DFT results

DFT (r2SCAN) run on Ag4SiGeO6 in Cm finished: volume = 14 Å³/atom
DFT (PBEsol) run on Ba2CuNiO4 in C2/m, biaxial ε∥ = -1%, (001) plane finished: largest spin moment on one atom = 0.481 μB, energy relative to the unstrained cell = 1.944 meV/atom, mean in-plane stress, positive in tension = -2.032 GPa
PET-OMAD-S (machine-learned potential) run on SnGe2Si2C in P1 finished: shear modulus (Hill average) = 49.48 GPa, Young's modulus (Hill average) = 125.1 GPa, highest zone-centre vibration of the computed cell = 758.1 cm⁻¹, energy of mixing from Ge3Si2C and Sn3Si2C in the Imm2 structure = -3.711 meV/atom, Poisson's ratio (Hill average) = 0.264, longitudinal speed of sound in a polycrystal = 5.640 km/s
DFT (PBEsol) run on Ca2V2O7 (calcium pyrovanadate) in C2/m finished: elastic Debye temperature = 429.3 K
DFT (PBEsol) run on SnSi5 in I-4m2, under uniaxial strain of +3.6% in the [110] direction finished: volume = 22 Å³/atom
r2SCAN+rVV10 run on ScInAl2N4 in P-4m2, at a pressure of 15 GPa finished: volume = 12 Å³/atom
PET-MAD-S 1.6 (machine-learned potential) run on In4Sb3P in Cm finished: volume = 32 Å³/atom
DFT (PBEsol) run on Ga2Al5As7 in R3m (remark: doubtful) finished: mean electronic relative permittivity = 10.62, mean lattice thermal conductivity at 300 K = 34.10 W/(m K), lattice thermal conductivity across the c axis at 300 K = 38.47 W/(m K), lattice thermal conductivity along the c axis at 300 K = 25.37 W/(m K), mean lattice thermal conductivity at 300 K with a single isotope of each element = 34.33 W/(m K), long-wavelength refractive index (mean over directions) = 3.259